According to r²SCAN+rVV10, La2ZnO4 (210) (Pnma, #62) has an ionisation energy of 5.01 eV.

According to DFT-r2SCAN, chalcopyrite cadmium germanium diphosphide (110) (I-42d, #122) has an ionisation energy of 5.60 eV.

According to r²SCAN+rVV10, the (001) surface of HgGa2Te4 (I-42m) has an ionisation energy of 4.72 eV.

According to DFT-r2SCAN, NaTlNiF6 (0001) (P-31c, #163) has an ionisation energy of 6.20 eV.

According to DFT-r2SCAN, Ba3Rh(CN)3 (10-10) (P6_3/m, #176) has an ionisation energy of 1.81 eV.

At the r²SCAN+rVV10 level, BaZnVF7 (10-2) (P2_1/c, #14) shows an ionisation energy of 5.13 eV.

According to r²SCAN+rVV10, the (010) surface of Rb2TiO3 (rubidium metatitanate) (Cmce, #64) has an ionisation energy of 4.01 eV.

According to r²SCAN+rVV10, AgCdInSe3 (110) (C222_1, #20) has an ionisation energy of 5.69 eV.

At the r²SCAN+rVV10 level, BiRhTe (100) (P2_13, #198) shows an ionisation energy of 4.73 eV.

At the DFT-r2SCAN level, AgAuSe4 (100) (P2_1/m, #11) shows an ionisation energy of 5.02 eV.

According to DFT-r2SCAN, Sr3In2O6 (101) (I4/mmm, #139) has an ionisation energy of 4.68 eV.

At the DFT-r2SCAN level, the (001) surface of Nb2Sb4O15 (P21) shows an ionisation energy of 8.84 eV.

At the DFT-r2SCAN level, the (010) surface of Na2W2O7 (disodium ditungstate) (Cmc2_1, #36) shows an ionisation energy of 6.69 eV.

According to r²SCAN+rVV10, monoclinic magnesium wolframate (010) has an ionisation energy of 7.31 eV.

At the DFT-r2SCAN level, perovskite neodymium gallium oxide (121) (remark: 4f levels left out) shows an ionisation energy of 6.55 eV.

At the DFT-r2SCAN level, VBO4 (100) (I-4, #82) shows an ionisation energy of 8.91 eV.

According to DFT-r2SCAN, the (100) surface of Sb2O5 (diantimony pentoxide) (C2/c, #15) has an ionisation energy of 7.49 eV.

At the r²SCAN+rVV10 level, Mg2In2Te5 (001) (C2, #5) shows an ionisation energy of 5.66 eV.

According to r²SCAN+U, the (0001) surface of ilmenite-type ZnTiO3 (R-3) has an ionisation energy of 6.57 eV.

According to r²SCAN+rVV10, MgHgSe2 (001) (P-4m2, #115) has an ionisation energy of 6.09 eV.

At the DFT-r2SCAN level, Ho2HgO4 (001) (C2/m, #12) (remark: 4f levels left out) shows an ionisation energy of 6.40 eV.

According to r²SCAN+rVV10, the (112) surface of CdZnSe2 (P-4m2) has an ionisation energy of 5.96 eV.

At the r²SCAN+rVV10 level, magnesium aluminium oxide spinel (100) shows an ionisation energy of 6.54 eV.

At the DFT-r2SCAN level, LuPtP (210) (Pnma, #62) shows an ionisation energy of 3.88 eV.